## bare Ru(0001) as against amorphous TiO2 with 4.1 × 10¹⁴ OH/cm², initial uptake of tris(acetylacetonato)ruthenium with no inhibitor, at 10 Pa precursor
transition-state theory on rev-vdW-DF2//r2SCAN+rVV10 (no better than guessing on published processes) results
remark: this method missed its lab check on sticking probabilities; first steps on ideal surfaces, not a film's selectivity; one patch of a glass that a learned potential made; this approach missed its lab check on selectivity; uptake on Ru(0001) may be too high; uptake on TiO2 may be too high
log10[uptake rate on Ru(0001) / uptake rate on TiO2] at 150 °C: 9.5
log10[uptake rate on Ru(0001) / uptake rate on TiO2] at 250 °C: 9.2
log10[uptake rate on Ru(0001) / uptake rate on TiO2] at 350 °C: 9.1

## clean (110) surface of NiAl, bis(ethylcyclopentadienyl)ruthenium adsorbed on a full inhibitor layer of aniline (bound by aniline → C6H6N* + ½ H2; 4.3 per nm²), simulation cell cross-section 0.92 nm²
r2SCAN+rVV10 results
remark: not checked against measurements
molecular adsorption energy (negative if bound): -0.76 eV

## amorphous HfO2 with 6.7 OH per nm², carrying the product of O-H* + WF6 → O-WF5* + HF, H2 adsorbed, simulation cell cross-section 1.19 nm²
r2SCAN+rVV10 results
remark: one patch of a glass that a learned potential made; the precursor's own reaction is doubtful
shortest H–Hf distance between the molecule and the surface (H in the molecule, Hf in the surface): 2.74 angstrom
net Bader charge of the adsorbed molecule: 0.00 e

## bare Cu(100) surface, reaction [C4H9S]* + MoCl5 → Cl* + [C4H9S]MoCl4 at a full inhibitor layer of butanethiol (bound by BuSH → C4H9S* + ½ H2; 5.9 per nm²), at a gas pressure of 10 Pa, in a 1.01 nm² simulation cell
transition-state theory on optB88-vdW//r2SCAN+rVV10 results
remark: not checked against measurements; a lower path may exist; an inhibitor lifts off the surface, over an unknown barrier; each molecule is taken to wait as the bound ion; from a constrained structure, not a true saddle; includes a rearrangement of the surface; other bonds change too; the adsorbed precursor is ionized, so this holds only at about one per cell; the top may be a constrained point on the way into the layer; with estimated vibrations
lg(r_net / s⁻¹) per site, competing pathways excluded, T = 250 °C: -9.5
lg(r_net / s⁻¹) per site, competing pathways excluded, T = 400 °C: -7.6
lg(r_net / s⁻¹) per site, competing pathways excluded, T = 550 °C: -6.3

## bare W(110) surface, tetrakis(dimethylamido)zirconium adsorbed on a full inhibitor layer of butanethiol (bound by BuSH → C4H9S* + ½ H2; 6.1 per nm²), simulation cell cross-section 1.48 nm²
transition-state theory on optB88-vdW//r2SCAN+rVV10 results
remark: not checked against measurements; with estimated vibrations
log10 k_des (k_des in s⁻¹) for desorption of the intact molecule at 150 °C: 12.2

## amorphous SiO2 with 4.1 OH per nm², reaction O-H* + HfCl4 → O-HfCl3* + HCl at a full inhibitor layer of bis(dimethylamino)dimethylsilane (bound by SiMe2(NMe2)2 + H* → SiC4H12N* + C2H7N; 2.1 per nm²), 1.45 nm² cell, gas at 10 Pa
transition-state theory on rev-vdW-DF2//r2SCAN+rVV10 results
remark: not checked against measurements; from a constrained structure, not a true saddle; one patch of a glass that a learned potential made; the slab has a lower form; the top may be a constrained point on the way into the layer; with estimated vibrations
log10 of the reaction probability per impingement at T = 250 °C: -2.0

## dimerized Si(100)-(2×1) surface saturated with one Cl atom per dimer atom, reaction Hf(MeCp)2Me(OMe) → HfC13H17O(Cl)* + CH3* (in which the surface's Si-Cl bond parts, with what it took from the surface in brackets; Hf(MeCp)2Me(OMe) = methoxo(methyl)bis(methylcyclopentadienyl)hafnium), at a gas pressure of 10 Pa, in a 1.18 nm² simulation cell
transition-state theory on r2SCAN+rVV10 results
remark: this method missed its lab check on sticking probabilities; a product has no bond to the surface, and might desorb; with estimated vibrations
lg(r_net / s⁻¹) per site, competing pathways excluded, T = 150 °C: -17.6
lg(r_net / s⁻¹) per site, competing pathways excluded, T = 250 °C: -14.8
lg(r_net / s⁻¹) per site, competing pathways excluded, T = 350 °C: -12.9
lg(r_net / s⁻¹) per site, competing pathways excluded, T = 450 °C: -11.4

## bare Ru(0001) surface, reaction [C2H5O]* + Ru(EtCp)(dmpd) → dmpd* + [C2H5O]Ru(EtCp) (Ru(EtCp)(dmpd) = (2,4-dimethylpentadienyl)(ethylcyclopentadienyl)ruthenium) at a full inhibitor layer of ethanol (bound by EtOH → C2H5O* + ½ H2; 5.7 per nm²), less one molecule per cell,, simulation cell cross-section 1.57 nm²
optB88-vdW//r2SCAN+rVV10 results
remark: not checked against measurements; from a constrained structure, not a true saddle
ETS − E(separated reactants): 2.66 eV
energy barrier with respect to the adsorbed state: 3.44 eV

## clean (100) surface of TiN, reaction SiH3(NSi2H6) → SiH3* + NSi2H6* at a full inhibitor layer of aniline (bound by aniline → C6H6N* + ½ H2; 4.5 per nm²), less one molecule per cell,, at a gas pressure of 10 Pa, in a 1.78 nm² simulation cell
transition-state theory on optB88-vdW//r2SCAN+rVV10 results
remark: not checked against measurements; from a constrained structure, not a true saddle; the top may be a constrained point on the way into the layer; with estimated vibrations
Arrhenius parameter Ea for the rate constant from the adsorbed state at 250 °C: 0.73 eV
base-10 logarithm of the unimolecular rate constant from the adsorbed state in s⁻¹ at 250 °C: 9.0
log10 of the rate constant of the reverse reaction in s⁻¹ at 250 °C: 13.0
log10 of the forward turnover frequency in s⁻¹ at 250 °C, neglecting the reverse reaction: 4.0

## Cl/Si0.5Ge0.5(100)-(2×1) (two Cl per dimer, one on each atom), (tert-butyl)phosphine adsorbed, at a gas pressure of 10 Pa, in a 1.22 nm² simulation cell
transition-state theory on r2SCAN+rVV10 results
remark: not checked against measurements; a lower, reacted state exists; one random arrangement of the alloy
log10(equilibrium coverage) of the molecularly adsorbed species at 250 °C, as a fraction of sites and with reactions neglected: -11.2

## amorphous Al2O3 surface bearing 7.2 OH groups per nm², reaction O-[C8H11O2Si]* + MoO2Cl2 → O-MoO2Cl* + [C8H11O2Si]Cl at a full inhibitor layer of trimethoxy(phenyl)silane (bound by SiPh(OMe)3 + H* → SiC8H11O2* + CH4O; 1.8 per nm²), less one molecule per cell,, at a gas pressure of 10 Pa, in a 1.11 nm² simulation cell
transition-state theory on r2SCAN+rVV10 results
remark: not checked against measurements; from a constrained structure, not a true saddle; one patch of a glass that a learned potential made; the slab has a lower form; the true top may be higher; with estimated vibrations
log10(ν / s⁻¹) of the reaction out of the adsorbed state at 400 °C: 13.2

## Mo(110) surface covered by half a monolayer of oxygen on triply coordinated sites in a (2×1) pattern, bis(ethylcyclopentadienyl)ruthenium adsorbed on a full inhibitor layer of aniline (bound by aniline → C6H6N* + ½ H2; 3.9 per nm²), less one molecule per cell,, simulation cell cross-section 1.82 nm²
rev-vdW-DF2//r2SCAN+rVV10 results
remark: not checked against measurements
molecular adsorption energy (negative if bound): -0.62 eV

## a-Si3N4 with an areal density of 4.3 per nm² for NH2 and 4.3 per nm² for NH, MoO2Cl2 adsorbed on a full inhibitor layer of octylphosphonic acid (bound by OctPO3H2 + NH2* → PC8H18O3* + NH3; 4.3 per nm²), less one molecule per cell,, simulation cell cross-section 1.16 nm²
transition-state theory on r2SCAN+rVV10 results
remark: not checked against measurements; one patch of a glass that a learned potential made; the reference layer relaxed to a lower form; the slab has a lower form; with estimated vibrations
log10 k_des (k_des in s⁻¹) for desorption of the intact molecule at 250 °C: 12.5

## bare Rh(111) surface, reaction C5H14NSi* → CH2* + C4H12NSi* at a full inhibitor layer of (dimethylamino)trimethylsilane (bound by SiMe3(NMe2) → SiC5H14N* + ½ H2; 2.0 per nm²), simulation cell cross-section 0.99 nm²
transition-state theory on r2SCAN+rVV10 results
remark: this method missed its lab check on layers' densities and losses; r2SCAN+rVV10's magnetism here may be an artefact; with estimated vibrations
Arrhenius activation energy Ea,f of the forward step, T = 250 °C: 0.25 eV
decadic logarithm of the prefactor k0 (in s⁻¹) for the forward step at 250 °C: 13.0
base-10 logarithm of the forward rate constant in s⁻¹ at 250 °C: 10.6
log10 of the forward turnover frequency in s⁻¹ at 250 °C, neglecting the reverse reaction: 10.6

## amorphous Ta2O5 with 4.7 OH per nm², carrying the product of O-H* + MoCp2H2 → O-MoH(C5H5)2* + H2, H2 adsorbed, 1.27 nm² cell
transition-state theory on HSE06-D3(BJ)//r2SCAN+rVV10 results
remark: not checked against measurements; one patch of a glass that a learned potential made; the precursor's own reaction is doubtful; the slab has a lower form
log10 k_des (k_des in s⁻¹) for desorption of the intact molecule at 150 °C: 12.7
log10 k_des (k_des in s⁻¹) for desorption of the intact molecule at 250 °C: 12.7
log10 k_des (k_des in s⁻¹) for desorption of the intact molecule at 350 °C: 12.7
log10 k_des (k_des in s⁻¹) for desorption of the intact molecule at 450 °C: 12.7

## AlN(0001), with NH2 on three in four of the top Al atoms and NH3 on the rest, reaction N-H* + MoOCl4 → N-MoOCl3* + HCl, 1.00 nm² cell
r2SCAN+rVV10 results
remark: not checked against measurements; the polar slab has an unscreened field
overall energy change from isolated reactants to isolated products (with annealing of the surface): -0.97 eV